Calculated properties

DD-PBE0 on HSE06 geometries gives an interstitial N atom paired with a Zr dopant on a Hf site in m-HfO2 (charge 0, spin 1/2, about C1 symmetry, nucleus: Hf with 7 O at 2.09 to 2.29 Å and 1 N at 2.18 Å, 2.18 Å from the atom with the most spin) (remark: this charge is never the stable one) an atomic spin population (Voronoi partitioning) of -0.002 electrons.
r²SCAN on HSE06 geometries predicts that an Os dopant on a Si site in 4H-SiC (4H polytype, charge +2, spin 1, on the quasi-cubic site of Si, about C3v symmetry, nucleus: C with 4 Si at 1.88 to 1.89 Å, 4.8 Å from the atom with the most spin, mean of 3 alike) has an atomic spin population (Voronoi partitioning) of 0.010 electrons.